Computed values

Calculations on Cs2Na2Mg4SbAs3 [No. 107] with PBEsol yield an electron band mass of 0.13 m₀.

Calculations on IrCu [No. 129] with PBEsol (remark: without LO-TO splitting) yield a highest phonon wavenumber at q = 0 (without LO–TO splitting) of 246 cm-1.

With PBEsol, we obtain for BaSrI4 [No. 166] a heat of formation of -2.0 eV/atom.

With r²SCAN+SOC, we obtain for SrRhGeSi2 [No. 107] a near-Fermi-level density of states (DOS, window half-width ≈ 0.2 eV) of 0.363 states/eV per atom.

With PBEsol, we obtain for Na7BiO6 [No. 146] a heat of formation of -1.3 eV/atom.

With rVV10, we obtain for TaNbO2Br4I2 [No. 8] (uniaxial strain ε = +1.6% along [001]) (remark: without LO-TO splitting) a highest phonon wavenumber at q = 0 (without LO–TO splitting) of 426 cm-1.

With PET-OMAD-S (machine-learned potential), we obtain for ZnGa2SiAs4 [No. 121] (-1% isotropic strain within the (100) plane) (remark: without LO-TO splitting) a highest phonon wavenumber at q = 0 (without LO–TO splitting) of 382 cm-1.

With MACE-MPA-0+D3(BJ) (machine-learned potential), we obtain for Mg2SeTe [R-3m] a heat of formation of -1.1 eV/atom.

Calculations on Ti2Ag [No. 139] (uniaxial strain ε = +1% along [100]) with HSE06 yield a near-Fermi-level density of states (DOS, window half-width ≈ 0.2 eV) of 0.362 states/eV per atom, a Fermi velocity averaged over the Fermi surface of 5.399 10⁵ m/s, a strain energy per atom of 0.705 meV atom⁻¹ and a uniaxial stress σ (positive in tension) of 1.174 GPa.

With PET-OMAD-S (machine-learned potential), we obtain for B1 YN (ε = +3% along [001], all other strain components zero) a strain energy per atom of 11.62 meV atom⁻¹ and a uniaxial stress σ (positive in tension) of 8.204 GPa.

With vdW-DF3-opt2, we obtain for CdZn4SeTe4 [Imm2] a direction-averaged hole mass mh (harmonic mean) of 0.170 m₀.

With mBEEF, we obtain for NaBiSeTe [R3m] (remark: doubtful) a direction-averaged hole mass mh (harmonic mean) of 0.671 m₀.

Calculations on Ga4AlP4As [Imm2] with HSE06 yield a calculated minimum direct energy gap of 2.134 eV.

With HSE06, we obtain for KTlI2 [No. 160] (uniaxial strain ε = +4.5% along [11-20]) a V/N of 46 Å3/atom.

With r2SCAN, we obtain for Zn5NiV4O16 [C2/m] (remark: doubtful) an electron band mass of 4.52 m₀.

Calculations on Mg3Zn4S5Se2 [No. 160] (applied [0001]–[11-20] shear of +3.6%) with PBEsol yield a lowest q = 0 optical phonon frequency ν_opt (minus sign if imaginary) of 26.09 cm-1.